Calculated properties

When Sc2ZrS3 in P63/mmc is calculated with r2SCAN meta-GGA, the unscreened plasma energy of free electrons is 2.68 eV, the least unscreened plasma energy over polarisations is 1.92 eV, the lowest plasmon is 19.89 eV, the plasmonic quality −ε1/ε2 at 633 nm is 0.89, the sunlight absorbed by an opaque piece is 37 % and the daylight through a 10 nm film is 46 %.